{"compound": "ZnMn2Te4", "space_group": "Fd-3m", "method": "revPBE", "calculated band gap [eV]": 0.00}
{"compound": "LuSiGeNbO8", "space_group": "I-4m2", "method": "GGA-PBE", "remark": "without LO-TO splitting", "highest zone-center phonon [cm-1]": 1001}